Calculated properties

compound	case	theory	remark	result
pseudomorphic Al0.25Ga0.75N/GaN(0001)	N vacancy (charge -1; 4.2 Å into the GaN from the interface at the Ga face (0001) of GaN; nearest its centre are Ga at 1.8 Å, Ga at 1.8 Å and Ga at 1.8 Å) in a stack	PBEsol on HSE06 geometries	atoms' shifts narrowly missed their lab check; one small model of the interface; the alloy is an ordered stand-in	defect-induced initial-state N 1s binding-energy shift averaged over 2 atoms 3.2 Å from the defect center -0.43 eV; defect-induced initial-state N 1s binding-energy shift averaged over 4 atoms 3.3 Å from the defect center -0.49 eV; initial-state contribution to the defect-induced N 1s binding-energy shift of an atom 3.4 Å from the defect's center -0.62 eV
Al2SiO5 on (0001)-oriented GaN	N dangling bond (backed by three Ga) with S in place of the N (charge 0; 0.6 Å into the GaN from the interface at the N face (000-1) of GaN; nearest its centre are S at 0.0 Å, Ga at 2.2 Å and Ga at 2.2 Å) in a stack	PBEsol on HSE06 geometries	atoms' shifts narrowly missed their lab check; one small model of the interface	defect-induced initial-state N 1s binding-energy shift averaged over 3 atoms 3.3 Å from the defect center (lower-valued of 2 site types at that distance) -0.03 eV; initial-state ΔBE(N 1s) due to the defect (single atom, higher ΔBE of 2 site types 3.3 Å from defect center) 0.03 eV; initial-state contribution to the defect-induced Al 2p binding-energy shift of an atom 3.4 Å from the defect's center 0.05 eV; defect-induced initial-state N 1s binding-energy shift averaged over 2 atoms 3.5 Å from the defect center 0.11 eV; initial-state contribution to the defect-induced Al 2p binding-energy shift of an atom 3.5 Å from the defect's center 0.04 eV
polar-oriented GaN with SiO2 overlayers	N vacancy (charge -1; 1.3 Å into the GaN from the interface at the Ga face (0001) of GaN; nearest its centre are O at 0.3 Å, Ga at 2.0 Å and Ga at 2.0 Å) in a stack	PBEsol on HSE06 geometries	atoms' shifts narrowly missed their lab check; one small model of the interface; atoms move off their sites	initial-state ΔBE(N 1s) due to the defect (single atom, higher ΔBE of 2 site types 3.1 Å from defect center) -0.60 eV; defect-induced initial-state N 1s binding-energy shift averaged over 3 atoms 3.2 Å from the defect center (lower-valued of 2 site types at that distance) -0.34 eV; initial-state ΔBE(N 1s) due to the defect (single atom, higher ΔBE of 2 site types 3.2 Å from defect center) -0.24 eV; initial-state contribution to the defect-induced O 1s binding-energy shift of an atom 3.2 Å from the defect's center -0.31 eV; initial-state N 1s core-electron binding energy shift (ΔCEBE) induced by the defect on one atom lying 3.3 Å from its centre, the lower in value of 2 classes at that radius -1.27 eV; initial-state ΔBE(N 1s) due to the defect (avg. of 2 atoms, higher ΔBE of 2 site types 3.3 Å from defect center) -0.31 eV
SiO2 over Si3N4	O vacancy (charge 0; 0.4 Å into the amorphous SiO2 from the interface; nearest its centre are Si at 1.4 Å, Si at 1.4 Å and O at 2.3 Å) in a stack	PBEsol on HSE06 geometries	atoms' shifts narrowly missed their lab check; one small model of the interface	initial-state contribution to the defect-induced N 1s binding-energy shift of an atom 2.6 Å from the defect's center 0.19 eV; initial-state contribution to the defect-induced O 1s binding-energy shift of an atom 2.7 Å from the defect's center -0.12 eV; initial-state contribution to the defect-induced O 1s binding-energy shift of an atom 2.9 Å from the defect's center 0.07 eV; initial-state contribution to the defect-induced Si 2p binding-energy shift of an atom 3.4 Å from the defect's center 0.05 eV; initial-state contribution to the defect-induced N 1s binding-energy shift of an atom 3.6 Å from the defect's center -0.03 eV; defect-induced initial-state Si 2p binding-energy shift averaged over 2 atoms 3.6 Å from the defect center -0.01 eV